First-principles data

## clean AlN(10-10), surface N atom (bonded to 3 Al, and to W of the adsorbate; 0.1 Å above the adsorbate-free surface's top heavy atom) beside intact adsorbed WF6, at a coverage of 1.08/nm²
r2SCAN on r2SCAN+rVV10 geometries results
remark: partly dissociated, with a bond stretched by over 18%; at best metastable, as a reacted form is lower; less sure, as electrons probably drifted into a level that the hole pulls down
Bader charge of N (with the core hole, counting its charge): -1.48 e